Simulation summary

Compound & System & Theory & Remark & Result \\
\hline
amorphous HfO$_{2}$ film surface with an areal OH density of 6.7/nm² & reaction [C6H6N]* + Hf(OiPr)4 → OiPr* + [C6H6N]Hf(OiPr)3 (Hf(OiPr)4 = tetraisopropoxohafnium) at a full inhibitor layer of aniline (bound by aniline + OH* → C6H6N* + H2O; 4.2 per nm²), surface cell area 1.19 nm² & r2SCAN+rVV10 & not checked against measurements; one patch of a glass that a learned potential made; the separated products may be too high & E(separated products) − E(separated reactants) 0.63 eV \\
pristine TiN(100) & reaction Co(iPr-amd)2 → C16H33CoN4* + H* (by C-H scission, with the H going to the surface's N; Co(iPr-amd)2 = bis(N,N'-diisopropylacetamidinato)cobalt), surface cell area 1.78 nm² & RPBE//r2SCAN+rVV10 & not checked against measurements & E(adsorbed products) − E(separated reactants) 2.61 eV \\